substitutional nitrogen (N_O) near the interface in an amorphous Al₂O₃-on-InGaZnO₄ stack, both layers amorphous, z = 6.6 Å into amorphous InGaZnO₄, with z = 0 at interface 2 | HISS (remark: one site in one model; shallow levels aren't counted; includes a wider rearrangement of the stack; a more oxidized form may be more stable) | stable charge state at the a-InGaZnO₄ VBM 5 e | thermodynamically stable charge state for E_F at the a-InGaZnO₄ CBM -1 e